First-principles data

Compound & Symmetry & System & Functional & Remark & Result & observed \\
\hline
PtLaAs & P6$_{3}$/mmc, #194 & - & MS1 & - & density of states within about 0.4 eV of the Fermi level 0.320 states/eV per atom & - \\
Nb$_{2}$Ta$_{6}$CN$_{3}$ & P2/m, #10 & - & optB88-vdW & - & density of states within about 0.4 eV of the Fermi level 0.411 states/eV per atom & - \\
Cu$_{3}$Ge(111) & Pm$\bar{3}$m, #221 & thickness t = 14.8 Å & HSE & - & work function 4.74 eV & Cu3Ge (ε1, orthorhombic, Pmmn): work function = 4.47 eV (film, epitaxial on c-plane sapphire, average, calibrated against HOPG, KPFM) \\
BiNa$_{2}$SbO$_{4}$ & C2, #5 & - & HSE & - & theoretical widest gap near the Fermi level 2.029 eV; theoretical gap between filled and empty levels 2.029 eV & - \\
Ni$_{3}$Rh(100) & Pmmn, #59 & thickness t = 8.2 Å & GGA-PBEsol & - & work function 5.22 eV & - \\
Mn3Ga & P63/mmc & - & GGA-PBEsol & not the ground state; doubtful: the cells may be in different spin or electronic states, so their differences needn't come from the stated change & net magnetic moment 0.76 μB per atom & Mn3Ga (tetragonal D0_22, I4/mmm): saturation moment per atom = 0.25 μB (approximate value) \\
RhRuNbSc & F$\bar{4}$3m, #216 & neutral Sc-on-Ru antisite defect, simulation box of 32 atoms & r²SCAN & - & density of states within about 0.4 eV of the Fermi level 0.824 states/eV per atom & - \\
Au$_{2}$Sr$_{4}$O & I4/mmm, #139 & - & revTPSS & - & theoretical band gap 0.00 eV & - \\
TaSe$_{2}$ & - & neutral Se-on-Ta antisite defect in a sheet, Se-rich limit, 36-atom supercell & r²SCAN & - & formation energy 0.55 eV & - \\
Sc$_{5}$SiTe$_{4}$ & I4/m, #87 & - & r²SCAN & - & lattice constant a 9.244 Å; lattice constant c 5.774 Å; density 5.137 g/cm³; mean distance to the nearest neighbour 2.754 Å; shortest distance between two atoms 2.603 Å & - \\
Cr3Si-type V$_{3}$Ge & - & - & r2SCAN+SOC & - & density of states within about 0.4 eV of the Fermi level 1.198 states/eV per atom & - \\
Pd3Sn2S2 & I213 & N substituting for S, 1 in 8 & AM05 & - & density of states within about 0.4 eV of the Fermi level 0.346 states/eV per atom & - \\